{"compound": "germanium selenide (GeSe)", "system": "free-standing 2D crystal, +1.5% uniaxial strain along a shortest lattice vector", "method": "LDA", "lowest Γ-point phonon frequency excluding acoustic modes (imaginary reported as negative) [cm-1]": 60.48}
{"compound": "monoclinic InAl₂GaS₆", "space_group": "Cm, no. 8", "method": "SevenNet-0 (machine-learned potential)", "remark": "doubtful: it relaxed to a cell whose proportions differ from the given one's by over 8%", "lowest Γ-point phonon frequency excluding acoustic modes (imaginary reported as negative) [cm-1]": 28.62}
{"compound": "trigonal AlBNP", "space_group": "P3m1, no. 156", "system": "-3% biaxial strain in the (0001) plane", "method": "PBEsol", "lowest Γ-point phonon frequency excluding acoustic modes (imaginary reported as negative) [cm-1]": 179.7}
{"compound": "rhombohedral silver bismuth selenide", "space_group": "R3̄m, no. 166", "method": "r²SCAN", "lowest Γ-point phonon frequency excluding acoustic modes (imaginary reported as negative) [cm-1]": 60.56}
{"compound": "trigonal GeSSe", "space_group": "P3m1, no. 156", "system": "-1.6% biaxial strain in the (0001) plane", "method": "PBE+D3(BJ)", "lowest Γ-point phonon frequency excluding acoustic modes (imaginary reported as negative) [cm-1]": 121.9}
{"compound": "Th2BiN2", "space_group": "I4/mmm", "system": "at 1 GPa", "method": "PET-OMat-S (machine-learned potential)", "lowest Γ-point phonon frequency excluding acoustic modes (imaginary reported as negative) [cm-1]": 54.08}
{"compound": "tetragonal CsLaBi", "space_group": "I4/mmm, no. 139", "method": "MACE-MPA-0 (machine-learned potential)", "lowest Γ-point phonon frequency excluding acoustic modes (imaginary reported as negative) [cm-1]": 38.18}
{"compound": "zirconium disulfide (ZrS₂)", "system": "free-standing 2D crystal, +1.5% uniaxial strain along a shortest lattice vector, other dimensions held", "method": "GFN1-xTB (tight binding)", "lowest Γ-point phonon frequency excluding acoustic modes (imaginary reported as negative) [cm-1]": 154.1}